- TaGa in Cmcm: RPBE O adsorption energy (RPBE) -0.81 eV, CO adsorption energy using the revised PBE functional of Hammer, Hansen and Nørskov -1.22 eV, ΔE(*O) − ΔE(*CO) (GGA-RPBE) 0.41 eV
- Pr₃Au₅In in Pmn2₁, slab: large: RPBE (remark: −1.80 eV and −2.22 eV on other faces) O adsorption energy (RPBE) -1.75 eV
- alpha-Cu₂As₂O₇ (110) surface: RPBE (remark: relaxed again to an a axis 8% longer than its try's) O adsorption energy (RPBE) 3.52 eV
- BaPd₃Sn (011) surface in Imma: RPBE (remark: relaxed again to a volume 9% larger than its try's) O adsorption energy (RPBE) 0.51 eV, OH adsorption energy using the revised PBE functional of Hammer, Hansen and Nørskov -0.35 eV, ΔE(*O) − ΔE(*OH) (GGA-RPBE) 0.86 eV
- Co13Ni2 in P-1, (001) surface, slab: large: RPBE (remark: relaxed again to a b axis 9% longer than its try's) O adsorption energy (RPBE) 0.036 eV
- Hf3S in Cmcm, (010) surface: RPBE O adsorption energy (RPBE) -3.34 eV
- Au5Sn2 in C2/m, (10-1) surface, slab: large: RPBE O adsorption energy (RPBE) 1.09 eV, OH adsorption energy using the revised PBE functional of Hammer, Hansen and Nørskov 0.02 eV, ΔE(*O) − ΔE(*OH) (GGA-RPBE) 1.07 eV
- NdMnIrSi₂ (001) surface in I4̄m2: RPBE O adsorption energy (RPBE) -1.50 eV, OOH adsorption energy using the revised PBE functional of Hammer, Hansen and Nørskov 2.37 eV, ΔE(*O) − ΔE(*OOH) (GGA-RPBE) -3.87 eV
- Co₂Si (102) surface in Amm2, slab: large: RPBE O adsorption energy (RPBE) -0.028 eV
- GdCoSi (001) surface in P4/nmm: RPBE O adsorption energy (RPBE) -1.52 eV, C adsorption energy (RPBE) 2.43 eV, DFT-RPBE ΔΔE_ads(C − O) 3.949 eV
- CoNi₇Si₈ (1̄11) surface in P1̄: RPBE O adsorption energy (RPBE) -1.27 eV
- YMgAu in P-62m, (11-21) surface: RPBE O adsorption energy (RPBE) -2.99 eV